Relaxed structures from a DFT study of an O vacancy near the interface of HfO2/SiO2 on Si(110)

They can include metastable forms and reference structures, such as a clean host or a free molecule. Learned potentials proposed many of the starting structures, and made any amorphous part.

A periodic cell (H4Hf34O129Si122, charge +1, net moment 1 μB), relaxed in HSE06:
289
Lattice="10.8885 0 0 0 11.549 0 -0.6497 0.8591 35.8661" pbc="T T T"
Si 2.376 5.849 0.196
Si 6.74 3.941 0.333
Si 7.997 5.983 0.258
Si 6.673 7.947 0.255
Si 2.529 9.852 0.269
Si 7.865 10.01 0.315
Si 2.552 2.118 0.443
Si 1.161 7.902 0.35
Si 6.467 0.354 0.506
Si 8.076 2.02 0.5
Si 1.081 3.93 0.524
Si 1.2 0.205 0.556
Si 3.894 5.936 2.089
Si 5.269 7.878 2.18
Si 3.861 9.774 2.227
Si 9.284 9.828 2.248
Si 5.317 4.038 2.251
Si 9.302 5.953 2.254
Si 10.678 7.894 2.285
Si 10.721 0.144 2.436
Si 5.145 0.184 2.384
Si 9.396 2.072 2.408
Si 3.89 2.153 2.355
Si 10.657 4.028 2.426
Si 2.541 5.952 4.106
Si 6.595 0.156 4.226
Si 2.491 2.124 4.241
Si 7.937 2.088 4.242
Si 6.612 4.037 4.204
Si 7.959 5.96 4.18
Si 1.142 7.858 4.202
Si 6.572 7.857 4.157
Si 2.519 9.761 4.18
Si 7.942 9.776 4.185
Si 1.198 0.151 4.288
Si 1.158 4.055 4.291
Si 5.222 0.161 6.124
Si 10.658 0.153 6.133
Si 3.876 2.096 6.13
Si 5.225 4.021 6.102
Si 3.857 5.938 6.083
Si 9.3 5.946 6.108
Si 5.224 7.848 6.091
Si 10.677 7.852 6.128
Si 3.884 9.772 6.097
Si 9.3 9.77 6.116
Si 9.31 2.091 6.164
Si 10.663 4.029 6.198
Si 2.5 2.085 8.037
Si 6.568 4.004 8.027
Si 2.51 5.917 8.049
Si 7.92 5.933 8.004
Si 6.546 7.84 8.031
Si 1.161 7.853 8.034
Si 2.512 9.774 8.011
Si 7.907 9.763 8.03
Si 1.16 11.697 7.998
Si 6.567 11.709 8.045
Si 7.933 2.086 8.087
Si 1.14 4.002 8.12
Si 10.625 11.68 9.832
Si 9.346 5.934 9.858
Si 10.673 7.858 9.931
Si 9.285 9.765 9.931
Si 5.177 11.705 9.941
Si 3.805 2.086 9.988
Si 9.323 2.062 10.006
Si 5.219 3.97 9.956
Si 3.84 5.882 10.016
Si 5.172 7.836 9.959
Si 3.831 9.773 9.96
Si 10.655 4.01 10.052
Si 6.768 3.949 11.736
Si 7.983 5.927 11.715
Si 1.038 11.688 11.721
Si 2.3 2.111 11.834
Si 1.154 7.798 11.841
Si 6.636 7.825 11.793
Si 6.542 11.696 11.835
Si 2.418 9.776 11.858
Si 7.938 9.784 11.868
Si 7.996 1.975 11.966
Si 2.477 5.886 11.98
Si 0.958 4.013 12.11
Si 5.304 4.021 13.468
Si 3.776 2.254 13.582
Si 3.949 9.78 13.629
Si 5.03 11.847 13.612
Si 9.145 5.924 13.713
Si -0.244 7.722 13.693
Si 5.348 7.945 13.724
Si -0.231 11.669 13.664
Si 4.026 5.94 13.782
Si 9.373 9.656 13.752
Si 9.111 1.844 14.104
Si 10.317 3.938 14.088
O 1.134 11.837 14.633
H 8.164 6.142 14.816
H 5.779 0.467 14.86
O 3.252 2.714 15.114
O 5.609 3.876 15.132
O 6.178 8.337 15.11
O 0.533 7.715 15.169
O 8.627 9.294 15.188
O 3.398 9.407 15.152
O 3.484 5.403 15.279
O 8.188 1.458 15.47
O 0.053 4.192 15.622
Si 4.098 3.959 15.797
Si 7.225 9.207 15.978
O 6.824 10.77 16.204
Si 1.187 11.467 16.187
O 0.267 10.141 16.307
Si 0.621 8.576 16.509
Si 7.62 0.545 16.696
Si 3.191 9.619 16.711
O 2.625 11.14 16.842
O 0.576 1.114 17.027
Si -0.303 4.469 17.152
O 2.099 8.512 17.159
O 4.098 3.836 17.387
O 9.173 5.246 17.402
O 7.326 8.549 17.448
O 6.562 1.311 17.71
O 10.502 8.101 17.657
O 8.807 11.609 17.696
O 4.371 9.486 17.786
O 0.824 5.364 17.877
O 10.425 3.124 18.033
Si 0.543 1.931 18.385
Si 8.541 5.663 18.805
O 6.97 5.92 18.813
O 1.987 2.359 19.002
Si 6.127 0.995 19.239
Si 10.463 8.006 19.246
Hf 3.728 3.807 19.297
Hf 7.032 8.093 19.317
Si 1.197 5.588 19.446
O 9.034 7.183 19.358
Si 4.367 9.831 19.372
O 2.775 5.526 19.538
O 5.292 11.165 19.479
Hf 9.205 11.163 19.544
O -0.011 1.021 19.648
O 5.236 2.227 19.843
O 0.715 7.088 19.888
O 5.128 8.497 20.007
O 10.403 9.444 19.997
O 8.809 4.715 20.107
O 7.464 0.762 20.183
O 7.775 9.75 20.173
O 3.008 10.045 20.177
O 0.495 4.5 20.407
O 4.98 5.02 20.431
Hf 1.718 1.506 21.041
Hf 6.868 4.81 20.954
O 3.079 3.024 21.1
O 6.894 6.93 21.103
Hf 4.704 6.832 21.564
O 9.365 11.386 21.577
O 3.278 0.588 21.843
Hf 4.633 2.206 22.016
Hf 10.135 4.692 21.956
O 0.891 11.253 22.027
O 6.44 3.171 22.111
O 3.202 8.076 22.105
Hf 7.388 11.165 22.108
O 9.645 7.566 22.16
Hf 2.62 10.075 22.178
Hf 10.197 9.517 22.326
O 8.173 5.146 22.629
O 5.644 12.03 22.59
O 1.098 2.235 22.784
O 3.498 5.699 22.829
O 9.523 2.981 22.88
Hf 7.873 7.251 22.938
O 8.077 9.413 22.95
O 0.585 5.609 22.962
O 1.087 8.845 23.014
O 5.782 7.647 23.188
Hf 10.294 0.977 23.251
O 8.162 0.94 23.473
Hf 1.877 7.011 23.477
O 3.851 2.993 23.751
Hf 7.618 3.06 23.8
O 3.847 10.122 23.822
O 10.044 10.665 23.99
O 6.091 4.687 24.533
Hf 4.122 4.951 24.564
O 6.34 10.248 24.634
Hf 5 11.774 24.611
Hf 4.926 8.601 24.712
O 6.196 1.889 24.811
Hf 1.992 2.418 24.761
O 8.424 6.699 24.835
O 3.439 7.181 24.871
O 0.25 1.367 25.03
O 3.174 0.874 25.269
O 2.205 4.383 25.28
O 0.806 6.818 25.376
Hf 8.358 10.426 25.401
O 8.031 3.542 25.714
O 9.748 9.115 25.953
Hf 7.212 5.483 26.121
O 5.947 7.137 26.052
Hf 9.913 7.26 26.17
O 8.968 12.028 26.289
O 3.994 5.48 26.699
O 4.603 9.315 26.657
O 5.28 11.859 26.654
Hf 6.497 2.359 26.786
O 1.683 2.137 26.898
Hf 1.86 5.745 26.863
Hf -0.054 12.145 27.011
O 7.434 9.906 27.094
O 4.477 2.616 27.241
Hf 3.292 0.855 27.448
O 8.654 6.153 27.404
O 1.766 10.911 27.371
O 6.328 4.275 27.497
Hf 4.548 7.421 27.523
O 0.224 4.752 27.592
O 2.531 7.62 27.635
O -0.033 7.45 28.02
Hf 5.816 10.309 27.994
Hf 1.165 9.1 28.294
O -0.406 1.841 28.415
O -0.479 10.519 28.441
O 6.89 1.505 28.49
Hf 4.474 4.242 28.467
O 2.528 4.595 28.508
Hf 1.088 3.097 28.707
O 5.433 8.587 28.981
O 4.316 11.49 29.041
Hf 9.834 5.692 29.058
O 4.984 6.126 29.064
O 2.656 1.867 29.292
O 8.065 11.251 29.738
O 8.304 4.649 29.776
Si 9.572 10.666 29.836
Si 7.346 1.137 29.992
O 1.785 9.005 30.091
O 0.232 4.34 30.165
O 4.736 3.328 30.329
O 9.378 9.179 30.332
Hf 4.12 1.182 30.64
O 8.364 2.205 30.602
O 9.793 6.762 30.701
Hf 5.428 7.264 30.686
O -0.416 11.547 30.833
O 6.05 0.929 30.915
O 7.297 7.631 31.015
Si 8.208 3.742 31.1
Si 8.857 7.954 31.227
O 4.022 8.409 31.385
Si 2.43 8.5 31.511
O 0.464 2.322 31.687
Si 0.089 3.899 31.744
Si 5.237 4.059 31.746
O 4.923 5.616 31.729
O 6.828 3.876 31.912
O 1.822 7.056 31.911
Si -0.201 0.902 32.143
O 9.424 4.069 32.135
O 3.306 11.792 32.148
O 1.13 4.685 32.681
O 2.033 9.516 32.681
O 4.426 3.101 32.798
O 9.022 8.393 32.768
O 9.282 1.085 32.913
O 0.867 11.763 33.111
Si 1.296 6.228 33.19
Si 2.298 11.03 33.164
O -0.181 6.65 33.652
Si 9.579 7.698 34.097
Si 4.333 3.046 34.438
Si 8.938 1.116 34.491
O 2.268 6.442 34.483
O 2.746 10.939 34.724
O 8.13 2.461 34.91
O 2.788 3.051 34.904
O 5.096 4.395 34.927
O 8.399 6.899 34.854
H 5.118 8.772 34.932
O 8.135 11.304 34.867
O 5.012 1.677 34.98
O 10.248 8.835 35.023
O -0.533 1.197 35.216
H -0.512 4.633 35.248

A periodic cell (H4Hf34O129Si122), relaxed in HSE06:
289
Lattice="10.8885 0 0 0 11.549 0 -0.6497 0.8591 35.8661" pbc="T T T"
Si 2.393 5.858 0.188
Si 8.015 6.004 0.3
Si 1.169 7.913 0.329
Si 6.708 7.98 0.277
Si 2.543 9.863 0.254
Si 7.897 10.045 0.348
Si 6.76 3.966 0.367
Si 6.496 0.388 0.533
Si 2.586 2.143 0.478
Si 8.105 2.053 0.527
Si 1.234 0.229 0.568
Si 1.105 3.946 0.555
Si 3.92 5.97 2.094
Si 5.299 7.914 2.196
Si 3.883 9.806 2.229
Si 5.346 4.075 2.284
Si 9.332 5.988 2.289
Si 10.714 7.926 2.291
Si 9.323 9.863 2.276
Si 5.175 0.214 2.408
Si 9.435 2.106 2.43
Si 3.926 2.187 2.388
Si 10.764 0.177 2.458
Si 10.689 4.064 2.459
Si 2.583 5.998 4.122
Si 6.633 0.195 4.247
Si 6.653 4.082 4.234
Si 7.999 6.006 4.219
Si 1.182 7.903 4.214
Si 6.609 7.903 4.174
Si 2.562 9.804 4.202
Si 7.986 9.818 4.215
Si 1.241 0.195 4.312
Si 7.977 2.129 4.264
Si 2.533 2.169 4.274
Si 1.2 4.1 4.316
Si 5.27 0.213 6.149
Si 5.275 4.077 6.138
Si 3.905 5.993 6.101
Si 9.35 6.002 6.145
Si 5.272 7.904 6.109
Si 3.928 9.825 6.128
Si 9.35 9.823 6.145
Si 10.711 0.206 6.162
Si 3.925 2.15 6.16
Si 9.357 2.144 6.183
Si 10.713 4.082 6.225
Si 10.731 7.907 6.152
Si 1.218 0.21 8.028
Si 7.978 5.999 8.046
Si 6.6 7.905 8.043
Si 6.622 0.22 8.065
Si 2.562 2.148 8.075
Si 7.987 2.149 8.108
Si 1.2 4.067 8.144
Si 6.624 4.07 8.063
Si 2.57 5.98 8.072
Si 1.219 7.918 8.062
Si 2.573 9.837 8.061
Si 7.965 9.825 8.062
Si 9.403 6.013 9.906
Si 10.684 11.753 9.861
Si 9.39 2.143 10.016
Si 3.883 2.158 10.021
Si 5.294 4.049 10.006
Si 3.902 5.955 10.041
Si -0.152 7.934 9.963
Si 5.237 7.905 9.968
Si 3.895 9.843 10.025
Si 9.344 9.836 9.968
Si 5.252 11.771 9.972
Si -0.169 4.09 10.075
Si 1.11 11.767 11.742
Si 6.846 4.037 11.798
Si 8.073 6.015 11.793
Si 6.694 7.901 11.8
Si 6.648 11.783 11.846
Si 2.372 2.191 11.858
Si 1.211 7.888 11.88
Si 8.02 9.847 11.921
Si 2.483 9.864 11.941
Si 8.092 2.068 11.981
Si 2.537 5.973 12.002
Si 1.03 4.094 12.127
Si 5.37 4.126 13.525
Si 5.137 0.425 13.604
Si 3.847 2.357 13.605
Si 5.374 8.06 13.702
Si 4.036 9.934 13.716
Si -0.139 11.736 13.689
Si 4.077 6.037 13.813
Si 9.258 6.009 13.797
Si -0.126 7.813 13.783
Si 9.457 9.736 13.829
Si 9.216 1.921 14.108
Si 10.437 4.01 14.13
O 1.225 11.854 14.661
H 5.886 0.58 14.853
H 8.259 6.215 14.883
O 6.292 8.493 14.995
O 3.3 2.801 15.127
O 5.638 3.98 15.192
O 0.781 7.814 15.184
O 3.515 5.495 15.297
O 8.689 9.47 15.264
O 3.735 9.69 15.329
O 8.256 1.517 15.408
O 0.25 4.231 15.634
Si 4.117 4.051 15.843
Si 7.243 9.346 15.979
Si 1.24 11.534 16.231
O 6.834 10.9 16.28
O 0.397 10.164 16.379
Si 0.866 8.628 16.565
Si 7.666 0.7 16.708
Si 3.392 9.879 16.875
O 2.672 11.331 16.937
O 0.525 1.17 16.994
Si -0.124 4.498 17.17
O 2.356 8.663 17.194
O 9.394 5.362 17.325
O 7.219 8.505 17.348
O 4.058 3.93 17.429
O 6.734 1.661 17.637
O 8.872 11.712 17.647
O -0.132 8.039 17.664
O 10.434 3.168 18.023
O 1.055 5.269 17.965
O 4.502 9.871 18.049
Si 0.497 1.932 18.39
O 7.037 5.832 18.613
Si 8.623 5.692 18.681
O 1.952 2.316 18.999
O 8.987 7.243 19.203
Hf 6.883 7.926 19.169
Si 10.466 7.983 19.23
Si 6.687 2.08 19.251
Hf 3.67 3.684 19.339
Hf 9.143 11.152 19.491
O -0.075 1.017 19.635
Si 1.264 5.55 19.568
Si 4.252 9.495 19.626
O 4.815 7.923 19.674
O 5.054 2.088 19.787
O 2.846 5.551 19.811
O 7.725 9.643 19.837
O 7.374 0.719 20.013
O 8.93 4.798 20.001
O 0.623 6.999 19.951
O 10.366 9.415 19.969
O 2.765 9.794 20.127
O 0.554 4.402 20.445
O 5.025 4.777 20.501
Hf 6.98 4.504 20.72
O 5.269 10.182 20.668
O 6.717 6.691 20.987
Hf 1.629 1.438 21.063
O 2.998 2.934 21.132
Hf 4.501 6.633 21.404
O 9.077 11.263 21.538
Hf 6.942 10.788 21.564
O 3.191 12.01 21.791
Hf 4.603 2.075 21.949
Hf 10.096 4.637 21.913
O 3.098 7.948 22.014
O 0.743 11.173 21.983
O 6.411 3.044 22.061
O 9.554 7.423 22.078
Hf 2.498 9.973 22.134
Hf 10.004 9.412 22.225
O 8.084 5.018 22.477
O 7.795 9.197 22.549
O 5.677 11.993 22.625
O 9.457 2.865 22.699
O 1.019 2.133 22.81
O 3.408 5.563 22.781
Hf 7.739 7.112 22.787
O 0.959 8.754 22.935
O 0.515 5.52 22.981
O 5.616 7.381 23.081
Hf 10.151 0.85 23.231
Hf 1.789 6.95 23.44
O 3.767 2.875 23.71
O 3.799 9.999 23.748
Hf 7.588 2.871 23.759
O 8.244 0.952 23.876
O 9.803 10.465 23.893
O 5.989 4.662 24.44
Hf 4.022 4.812 24.514
Hf 4.888 8.468 24.609
O 6.293 10.1 24.631
Hf 4.976 11.653 24.567
Hf 1.921 2.278 24.724
O 8.338 6.694 24.732
O 6.067 1.844 24.807
O 3.34 7.096 24.82
O 0.211 1.129 25.001
O 3.139 0.759 25.247
O 2.097 4.259 25.254
O 0.698 6.778 25.349
Hf 8.283 10.512 25.411
O 7.959 3.497 25.646
Hf 7.151 5.425 26.002
O 5.87 7.066 25.988
O 9.683 9.166 25.991
Hf 9.805 7.294 26.104
O 8.911 12 26.464
O 3.903 5.392 26.642
O 4.508 9.208 26.579
O 5.248 11.785 26.63
Hf 6.448 2.324 26.748
Hf 1.764 5.656 26.792
O 1.611 2.038 26.876
Hf -0.086 12.059 27.044
O 7.366 9.85 27.087
O 4.418 2.544 27.209
O 8.591 6.11 27.313
Hf 3.254 0.786 27.404
O 6.239 4.255 27.403
Hf 4.458 7.319 27.448
O 1.741 10.818 27.369
O 0.154 4.663 27.567
O 2.446 7.523 27.596
Hf 5.708 10.191 27.906
O -0.126 7.403 27.974
Hf 1.12 9.023 28.266
Hf 4.408 4.174 28.422
O 6.843 1.596 28.508
O -0.415 1.752 28.472
O 2.469 4.541 28.465
O -0.483 10.449 28.486
Hf 1.045 3.038 28.695
O 5.329 8.491 28.926
Hf 9.775 5.664 28.975
O 4.91 6.052 29.021
O 4.289 11.422 29.008
O 2.635 1.819 29.259
O 8.26 4.611 29.724
O 8.067 11.279 29.693
Si 9.539 10.642 29.853
Si 7.322 1.138 29.969
O 0.199 4.332 30.131
O 1.75 8.944 30.068
O 4.681 3.283 30.323
O 9.272 9.176 30.374
Hf 4.107 1.127 30.583
O 8.336 2.186 30.632
O 9.725 6.734 30.639
Hf 5.361 7.22 30.626
O 6.031 0.894 30.899
O -0.443 11.496 30.875
O 7.224 7.58 31.009
Si 8.174 3.736 31.068
Si 8.788 7.902 31.209
O 3.993 8.384 31.381
Si 2.401 8.482 31.493
O 0.433 2.318 31.655
Si 0.054 3.899 31.704
Si 5.195 4.042 31.716
O 4.844 5.59 31.695
O 6.792 3.895 31.876
O 1.792 7.045 31.92
Si -0.212 0.9 32.139
O 9.391 4.08 32.104
O 3.299 11.779 32.128
O 1.1 4.665 32.664
O 2 9.518 32.652
O 4.43 3.119 32.831
O 8.973 8.304 32.764
O 9.29 1.107 32.94
Si 2.287 11.027 33.139
O 0.87 11.789 33.121
Si 1.285 6.198 33.187
O -0.182 6.619 33.681
Si 9.575 7.671 34.097
Si 8.964 1.154 34.514
Si 4.357 3.075 34.458
O 2.267 6.414 34.481
O 2.748 10.928 34.703
O 8.149 2.495 34.935
O 2.816 3.083 34.942
O 8.421 6.885 34.907
O 8.174 11.338 34.91
O 5.036 1.708 35.014
O 5.118 4.422 34.965
O -0.634 8.829 35.002
H 5.155 8.806 34.954
O -0.509 1.254 35.243
H -0.491 4.63 35.286
